Task: estimate the HSE06 on r2SCAN geometries result for an H atom (of a hydroxyl; nearest O at 1.019 and 1.54 Å; its O has Ga at 1.85 Å (which has 4 O), In at 2.12 Å (6 O)) at interstitial H (charge +1; as a hydroxyl; nearest metals Ga at 2.4 Å, Ga at 2.5 Å, In at 2.5 Å, Ga at 2.7 Å and Ga at 3.3 Å) in amorphous indium gallium oxide with an atomic In:Ga ratio of 1:5 (remark: such values missed their lab check, which had only other elements; a learned potential made the glass).
Answer: ²H QCC (C_Q) 0.148 MHz and ηQ 0.21

Q: What does r2SCAN ΔSCF on r2SCAN+rVV10 geometries give for a surface Hf atom (bonded to 4 O, and to N of the adsorbate; 0.7 Å below the adsorbate-free surface's top heavy atom) beside intact adsorbed SiMe2(NMe2)2 on clean monoclinic HfO2(001) slab (surface coverage 0.95 nm⁻²) (remark: its lab check passed, but had no case like this; the surface is metastable, as it has a lower form; a bond of the surface opens; less sure for a transition metal in a compound)?
A: The Hf 4f7/2 relative binding energy (substrate line set to zero) is 0.14 eV, the initial-state component of the Hf 4f7/2 binding energy shift with respect to the substrate line is 0.01 eV and the Hf 4f7/2 XPS shift due to final-state effects, measured from the substrate's own peak is 0.13 eV.

Task: estimate the HSE06 hybrid DFT result for Ga on Zr's site next to Sc on Zr's site in monoclinic ZrO2 (P21/c) (charge -1, spin 1/2, about C1 symmetry, nucleus: Zr with 7 O at 2.05 to 2.29 Å, 4.75 Å from the atom with the most spin) (remark: this charge is never the stable one).
Answer: ⁹¹Zr quadrupole coupling constant CQ -27.8 MHz, quadrupolar asymmetry parameter ηQ 0.50 and net unpaired spin inside the atomic Voronoi polyhedron 0.001 electrons

Q: What does r2SCAN meta-GGA give for a Ga atom (bonded to 4 O; 3.05 Å from the defect) at an O vacancy (charge 0; the missing O was bonded to 2 In and 1 Ga; nearest metals In at 1.7 Å, In at 1.9 Å, Ga at 2.6 Å, Ga at 3.1 Å and Ga at 3.4 Å) in amorphous oxide with a metal composition of In:Ga:Zn = 3:2:1 (remark: not checked against measurements; a learned potential made the glass; with the core hole its sign may differ)?
A: The initial-state chemical shift of the Ga 1s binding energy from its mean in the defect-free film is 0.07 eV and the initial-state ΔBE(Ga 1s) vs. the same atom without the defect is 0.05 eV.

Task: estimate the rev-vdW-DF2 on r2SCAN+rVV10 geometries result for the reaction Ga-O + NH3 → Ga-NH2 + H-O of one molecule with one Ga-O bond in non-crystalline Ga2O3 (for one representative 1.84 Å Ga–O bond, attacked Ga coordinated by 4 O, leaving O by 3 Ga, at 114° and 114° to the breaking bond) (remark: the same calculation in r2SCAN+rVV10 missed its lab check on reaction energies; a learned potential made the glass; other bonds change too; the search is unsure in glasses with a metal; the attacked bond doesn't fully break; includes a lasting rearrangement of the glass).
Answer: reaction energy ΔE referenced to the isolated molecule and the bare glass, negative if favorable 0.98 eV

Task: estimate the r2SCAN+rVV10 result for γ-InSe:Zn (R3m) with 3.12% of In replaced by Zn (5.3 × 10^20 cm^-3) (bulk layered crystal, periodic array of neutral dopants, site beside 3 Se and 1 In (in its layer's lower half, along z), at the undoped r2SCAN+rVV10 lattice, a competing form, moved to the site beside 3 Se and 1 In (in its layer's upper half, along z), site symmetry 3m) (remark: not checked against measurements).
Answer: E_rel vs. the preferred configuration of 3m site symmetry 0.01 eV, mean bond distance between the zinc atom and its first neighbours 2.517 Å, min. NN distance of Zn 2.477 Å, d_max(Zn–NN) 2.638 Å and Zn off-center displacement 0.13 Å

Q: What does RPBE//r2SCAN+rVV10 give for the etch step (*N)(*O)2Si(NH2) + HF(g) → (*O)2SiF(NH2) + *NH (HF breaking the Si-N back bond) on amorphous Si2N2O with 1.7 NH2, 3.4 OH and 3.4 NH per nm² (at the Si that starts bonded to O at 1.63, O at 1.64, N at 1.71 and N at 1.72 Å, whose 1.72 Å bond breaks, 1.18 nm² cell) (remark: not checked against measurements; its edge-sharing tetrahedra may be unusually reactive; one patch of a glass that a learned potential made; one site of one small amorphous model; the surface is metastable, as it has a lower form)?
A: The energy of the product state with respect to the non-interacting reactants is -0.12 eV.

Task: estimate the HSE06 hybrid DFT result for Si on Al's site next to Zr on Al's site in wurtzite AlN (P63mc) (charge 0, spin 1, about C1 symmetry, nucleus: Si with 4 N at 1.71 to 1.79 Å, part of the defect, 3.2 Å from the atom with the most spin) (remark: the isotropic part lacks core polarization).
Answer: ²⁹Si HFC Axx (principal value of smallest magnitude) -21.1 MHz, median-magnitude eigenvalue of A(²⁹Si) -22.9 MHz and largest-magnitude principal value of the ²⁹Si hyperfine tensor -24.3 MHz

Q: What does HSE06+D3(BJ)//r2SCAN+rVV10 give for a 2-atom W cluster on bare Si(100), with buckled dimers (p(2×2)) (lowest form found, unreacted with the surface) (remark: the same calculation in r2SCAN+rVV10 missed its lab check; may include a change of the surface itself; rests on an intact structure that is metastable against reacting with the surface)?
A: The cohesive energy per atom of the adsorbed cluster, including its bonding to the surface, vs. free atoms (positive = bound) is 5.89 eV.

Task: estimate the rev-vdW-DF2//r2SCAN+rVV10 result for I-covered Ru(10-10) at a coverage of 8.7 I atoms/nm², starting from the clean surface (surface area of 0.92 nm² per cell) (remark: its electronic state is in doubt; r2SCAN+rVV10 missed its lab check on level shifts; r2SCAN+rVV10's magnetism here may be an artefact).
Answer: φ 4.93 eV and ΔΦ relative to the unmodified surface -0.08 eV

Task: estimate the rev-vdW-DF2 result for Ru/Si-terminated CsCl-type RuSi(110) precovered with 14.4 Si per nm², with CH3CC adsorbed (in-plane cell area 0.97 nm²).
Answer: net charge of the adsorbed species by Bader analysis -3.06 e, ΔΦ_ads -0.22 eV and highest harmonic wavenumber of the adsorbate 2985 cm⁻¹

Task: estimate the HSE06 hybrid DFT result for substitutional Ce on the Zn site in ZnO (charge state +2).
Answer: minimum principal value of the onsite force-constant tensor Φii of the cerium atom 15.9 eV/Å², on-site IFC of Ce (intermediate axis) 22.1 eV/Å² and on-site force constant of Ce along the stiffest direction 22.1 eV/Å²

Q: What does HSE06 hybrid DFT give for Mg on Ge's site in α-quartz GeO2 (P3121) (charge +2, spin 2, about C1 symmetry, nucleus: Ge with 4 O at 1.72 to 1.82 Å, 4.24 Å from the atom with the most spin) (remark: a lower, rearranged state exists; the ground state is unsure; the isotropic part lacks core polarization)?
A: The ⁷³Ge principal hyperfine coupling constant of smallest magnitude is 4.00 MHz, the germanium-73 hyperfine tensor eigenvalue with the middle absolute value is 4.08 MHz and the ⁷³Ge A-tensor eigenvalue of largest magnitude is 4.34 MHz.

Q: What does HSE06 hybrid DFT give for the Ti–La complex (Ti_Hf–La_Zr) in HfZrO4 (Pc, monoclinic) (spin-1/2 center of approximate C1 symmetry in the -2 charge state, polar o-phase, Hf and Zr ordered on alternate (001) planes)?
A: The N↑ − N↓ summed over all Hf atoms is 0.01 electrons, the N↑ − N↓ summed over all La atoms is 0.00 electrons, the N↑ − N↓ summed over all O atoms is 0.08 electrons, the N↑ − N↓ summed over all Ti atoms is 0.90 electrons and the N↑ − N↓ summed over all Zr atoms is 0.01 electrons.

Q: What does harmonic transition-state theory on RPBE//rev-vdW-DF2 give for the reaction Co(Me-amd)2* + H* → Co(Me-amd)* + HMe-amd* on Si-terminated CoSi2(111) precovered with 8.1 H per nm² (1.49 nm² cell, HMe-amd: N,N'-dimethylacetamidine, Me-amd: N,N'-dimethylacetamidinate) (remark: it may split as it lands; the layer has a lower arrangement that the search missed; may be too fast, as any rise to the separated fragments isn't counted)?
A: The common logarithm of the rate constant of the forward reaction in s⁻¹ per site, at 200 °C and unit coverages is 0.1, the common logarithm of the rate constant of the forward reaction in s⁻¹ per site, at 300 °C and unit coverages is 2.3 and the common logarithm of the rate constant of the forward reaction in s⁻¹ per site, at 400 °C and unit coverages is 3.9.

Task: estimate the r2SCAN+rVV10//rev-vdW-DF2 result for the decomposition of surface-bound CCCH2CH2CH(O)CO to surface-bound CCCH2CH2CH(C)O and oxygen adatom on Ir(100) (remark: the same calculation in rev-vdW-DF2 missed its lab check).
Answer: activation energy from the adsorbed reactant 1.29 eV

Task: estimate the HSE06 hybrid DFT result for O on C's site next to O on C's site in C (Fd-3m) (charge -1, spin 1/2, about Cs symmetry, nucleus: C with 4 C at 1.53 to 1.55 Å, 2.35 Å from the atom with the most spin).
Answer: ¹³C Fermi contact term a 29.6 MHz, dipolar ¹³C hyperfine coupling constant T (A∥ = a_iso + 2T) 2.83 MHz, net unpaired spin inside the atomic Voronoi polyhedron 0.026 electrons, s-orbital spin population in the atom's PAW sphere 0.004 electrons and PAW-sphere p spin population of the atom 0.013 electrons

Task: estimate the rev-vdW-DF2 result for an ordered monolayer of the amine C18H39N (R-NH2 → RNH2*, R = octadecyl) on bare (100)-oriented MgO surface (packing density 3.79 molecules/nm², 1 per supercell) (remark: this kind of calculation missed its lab check).
Answer: z_max(molecules) − z_max(uncoated surface), excluding H atoms 16.8 Å

Q: What does HSE06 hybrid DFT give for an O atom (bonded to 1 C at 1.47 Å and 1 Si at 1.65 Å with an angle of 111°; 2.1 Å from the defect's centre; 0.5 Å into the amorphous SiO2 from the interface) at an O vacancy (charge +2; 0.6 Å into the amorphous SiO2 from the interface) in a stack of SiO2 on 4H-SiC(11-20) (remark: one small model of the interface)?
A: The net charge on O from ground-state IAO population analysis is -0.61 e.

Q: What does r2SCAN on HSE06 geometries give for the Zn–Fe complex (Zn_Ga–Fe_Ga) in GaN (charge -1, spin 5/2, about Cs symmetry, nucleus: Ga with 4 N at 1.94 to 1.95 Å, 3.19 Å from the atom with the most spin)?
A: The ⁶⁹Ga nuclear quadrupole coupling eQV_zz/h is -1.96 MHz and the net unpaired spin inside the atomic Voronoi polyhedron is 0.009 electrons.

Task: estimate the r2SCAN with HSE06 band edges result for substitutional Ba on the Zn site in cubic ZnS (remark: a charge may not be stable; the host's gap may be too narrow).
Answer: (+/2+) CTL above the VBM 0.07 eV and (+/2+) CTL below the CBM 3.31 eV

Q: What does r2SCAN ΔSCF on r2SCAN+rVV10 geometries give for an O atom (bonded to C, and to Cu of the surface) of intact adsorbed acetic acid on bare Cu(100) surface (surface coverage 0.99 nm⁻²) (remark: not checked against measurements)?
A: The BE(O 1s) + Φ(adsorbate-free surface) − BE(O 1s, O bonded to C in AcOH gas) is -1.24 eV, the O 1s BE shift, initial-state part (adsorbate-free surface WF added, reference: O bonded to C in gas-phase AcOH) is 1.77 eV and the electronic relaxation part of the work-function-corrected oxygen 1s XPS shift vs. O attached to C in AcOH vapour (Φ of the adsorbate-free surface added) is -3.01 eV.

Task: estimate the optB88-vdW on rev-vdW-DF2 geometries result for an ordered monolayer of the thiol C2H6S (R-SH → RS* + ½ H2, R = ethyl) on bare (110)-oriented RuAl surface (remark: not checked against measurements; r2SCAN+rVV10's magnetism here may be an artefact; a small difference, which magnifies errors).
Answer: ΔE per added molecule (3.19 → 3.99 molecules/nm², ΔE < 0 favorable) -2.5 eV and ΔE per added molecule (3.99 → 5.32 molecules/nm², ΔE < 0 favorable) -1.7 eV

Task: estimate the HSE06 hybrid DFT result for the Mg–Hf complex (Mg_Al–Hf_Al) in alpha-Al2O3 (R-3c, rhombohedral) (charge -1, spin 1/2, about C3 symmetry, nucleus: Hf with 6 O at 2.05 to 2.14 Å, part of the defect and with the most spin).
Answer: net unpaired spin inside the atomic Voronoi polyhedron 0.622 electrons, s-orbital spin population in the atom's PAW sphere 0.006 electrons, PAW-sphere p spin population of the atom 0.007 electrons and d-projected spin magnetization within the atom's PAW sphere 0.556 electrons